Calculated properties

Calculations on a zero-bias MIM junction of FE Hf0.5Zr0.5O2(111) (Pca2_1) with Ru(0001) on both sides (6 cation planes thick, ordered alloy, hcp Ru strained to fit the film, abrupt single-domain model, polarization counted from cubic fluorite, with Pt in place of the metal of the electrode's first plane at its top interface, polarized away from the top interface, at the interface that the polarization points away from) with r2SCAN+rVV10 (remark: not checked against measurements) yield an areal density of contacts from the film's O to the electrode's Pt of 6.6 per nm², a shortest length of contacts from the film's O to the electrode's Pt of 2.04 Å, a mean length of contacts from the film's O to the electrode's Pt of 2.20 Å, an areal density of contacts from the film's Hf to the electrode's Pt of 13.3 per nm², a shortest length of contacts from the film's Hf to the electrode's Pt of 3.11 Å and a mean length of contacts from the film's Hf to the electrode's Pt of 3.50 Å. Calculations on a shorted PbTiO3-based FeCAP (P4mm phase, (001) orientation) with Pt(001) electrodes (17 cation planes thick, ending in TiO2, fcc Pt strained to fit the film, abrupt single-domain model, with Al in place of all the outermost cations at its top interface, polarized toward the top interface, reached by spontaneous reversal from the opposite polarity, at the interface that the polarization points away from) with r2SCAN+rVV10 (remark: not checked against measurements; the film reconstructed here) yield an areal density of contacts from the film's O to the electrode's Pt of 13.3 per nm², a shortest length of contacts from the film's O to the electrode's Pt of 2.08 Å, a mean length of contacts from the film's O to the electrode's Pt of 2.08 Å, an areal density of contacts from the film's Ti to the electrode's Pt of 26.6 per nm², a shortest length of contacts from the film's Ti to the electrode's Pt of 3.02 Å and a mean length of contacts from the film's Ti to the electrode's Pt of 3.02 Å. Calculations on a Pca2_1 Hf0.5Zr0.5O2(111) ferroelectric capacitor with Pt(111) electrodes under short-circuit boundary conditions (6 cation planes thick, ordered alloy, fcc Pt strained to fit the film, abrupt single-domain model, polarization counted from cubic fluorite, with Si in place of all the outermost cations at its top interface, polarized toward the top interface, at the interface that the polarization points away from) with r2SCAN+rVV10 (remark: not checked against measurements; an electrode reconstructed) yield an areal density of contacts from the film's O to the electrode's Pt of 6.6 per nm², a shortest length of contacts from the film's O to the electrode's Pt of 2.01 Å, a mean length of contacts from the film's O to the electrode's Pt of 2.14 Å, an areal density of contacts from the film's Zr to the electrode's Pt of 8.8 per nm², a shortest length of contacts from the film's Zr to the electrode's Pt of 2.99 Å and a mean length of contacts from the film's Zr to the electrode's Pt of 3.31 Å.